Computed values

We ran HSE06 on the (0001) surface of Sc2Pd2Sn (space group R-3m) (14.7 Å film) and found that its computed band-gap energy is 0.0 eV.
When TaW3Mo4Ru4Pt4 (space group Immm) is calculated with HISS, the computed band-gap energy is 0.0 eV.